Computed values

Within GGA-PBEsol, Ta2WO8 (Cm) (+0.75% biaxial strain in the (001) plane) (remark: doubtful) is found to have a shortest W–neighbor distance in the first coordination shell of 1.774 Å and a distance from W to its farthest first-shell neighbor of 2.090 Å.